Calculated properties

- LaYPd2 (space group Amm2): DFT-r2SCAN plasma frequency 4.19 eV, Fermi velocity v_F (rms) 5.11 ×10⁵ m/s, ρ·λ 14.8 ×10⁻¹⁶ Ω m², smallest principal plasma frequency 3.39 eV, Drude plasma energy (maximum over directions) 4.72 eV, ρλ product along the best axis 11.8 ×10⁻¹⁶ Ω m²